First-principles data

compound; space group; system; theory; remark; formation energy [eV]
hexagonal ordered Hf0.5Ti0.5B2; No. 191; neutral Ti vacancy defect (Vac_Ti), 24-atom simulation cell, with respect to the elemental phases; optB86b-vdW; doubtful: it includes the strain energy of another functional's geometry; 5.69
Sc6CdIn; P-6m2; neutral C interstitial, 24-atom cell, from the pure elements; PET-MAD-S 1.6 (machine-learned potential); -; -2.31
C49 HfSi2; -; neutral H interstitial defect (H_i), 30-site supercell, μ_Hf at the Hf-rich limit; GGA-PBEsol; -; 0.95
trigonal Cd3Hg3S2Se4; No. 156; neutral S vacancy defect (Vac_S) (next to 4 Cd), 36-atom simulation cell, with respect to the elemental phases; LDA; doubtful: it includes the strain energy of another functional's geometry; 3.37
orthorhombic Mg3PAs; No. 25; neutral As vacancy defect (Vac_As), 30-atom simulation cell, with respect to the elemental phases; GGA-PBEsol; -; 3.14
hexagonal WVS4; No. 187; neutral S vacancy defect (Va_S) (next to 3 W), 24-atom simulation cell, with respect to the elemental phases; PET-OMat-S (machine-learned potential); doubtful: it includes the strain energy of another functional's geometry; 2.91
hexagonal TiAs; No. 194; neutral As vacancy defect (Vac_As) (site 2 of 2), 32-site supercell, μ_Ti at the Ti-rich limit; revTPSS; doubtful: it includes the strain energy of another functional's geometry; 1.82
zinc-blende GaN; F-43m; neutral N vacancy, 32-atom cell, N-rich; PBE+D3(BJ); doubtful: it includes the strain energy of another functional's geometry; 3.68
delta-WN; No. 187; neutral N vacancy defect (Vac_N), 36-site supercell, μ_W at the W-rich limit; GGA-PBEsol; -; -0.57
triclinic ordered Hf0.75Zr0.25O2; No. 1; neutral Hf vacancy defect (Vac_Hf) (site 1 of 3), 24-atom simulation cell, with respect to the elemental phases; MACE-MPA-0 (machine-learned potential); -; 15.85
trigonal BaSr2O3; No. 164; neutral O vacancy defect (Vac_O) (next to 6 Sr), 24-atom simulation cell, with respect to the elemental phases; MACE-MPA-0 (machine-learned potential); -; 5.96
monoclinic Ga2AlN3; No. 8; neutral Al-on-Ga antisite (Al_Ga) (site 3 of 4), 24-atom simulation cell, with respect to the elemental phases; MACE-MPA-0 (machine-learned potential); -; -1.87
RuZnB4; Pmm2; neutral Ru vacancy, 24-atom cell, from the pure elements; PET-OMat-S (machine-learned potential); -; 2.92
tetragonal ordered AlAs0.5P0.5; No. 115; neutral Al-on-As antisite (Al_As), 32-atom simulation cell, with respect to the elemental phases; GGA-PBEsol; doubtful: it includes the strain energy of another functional's geometry; 3.77
cubic IrSi; No. 198; neutral Si vacancy defect (Vac_Si), 32-site supercell, μ_Ir at the Ir-rich limit; LAK; doubtful: it includes the strain energy of another functional's geometry; 0.66
Li2PtH4; I4/mmm; neutral Li vacancy, 28-atom cell, from the pure elements; SevenNet-0 (machine-learned potential); doubtful: it relaxed to a cell whose proportions differ from the given one's by over 8%; 1.54
Ti8C5; R-3m; neutral N interstitial, 26-atom cell, Ti-rich; SevenNet-l3i5 (machine-learned potential); -; -3.65
monoclinic HfSSe; No. 10; neutral Hf self-interstitial (Hf_i), 24-atom simulation cell, with respect to the elemental phases; PBE+D3(BJ); -; -0.97
B3 AlSb; -; neutral O interstitial defect (O_i), 54-site supercell, μ_Sb at the Sb-rich limit; GGA-PBEsol; -; -2.05
hexagonal HfC; No. 186; neutral C vacancy defect (Vac_C) (site 2 of 2), 32-site supercell, μ_C at the C-rich limit; GGA-PBEsol; doubtful: it includes the strain energy of another functional's geometry; 2.07
monoclinic HfPtS2Se2; No. 6; neutral S-on-Pt antisite (S_Pt), 24-atom simulation cell, with respect to the elemental phases; PBE+D3(BJ); -; 1.89
α-CdIn2Se4; -; neutral F interstitial defect (F_i), 28-atom simulation cell, with respect to the elemental phases; LDA; doubtful: it includes the strain energy of another functional's geometry; -2.00
trigonal Cd2Zn4Se3Te3; No. 156; neutral Zn vacancy defect (Vac_Zn) (site 2 of 4), 36-atom simulation cell, with respect to the elemental phases; WC; doubtful: it includes the strain energy of another functional's geometry; 1.96
monoclinic SnPtSSe3; No. 6; neutral Pt-on-Se antisite (Pt_Se) (site 3 of 6), 24-atom simulation cell, with respect to the elemental phases; rev-vdW-DF2; -; 0.83